Simulation summary

Q: What does r²SCAN give for tetragonal Ir2RuNb [P4/mmm, No. 123]?
A: The cell parameter a is 3.880 Å and the lattice constant c is 3.907 Å.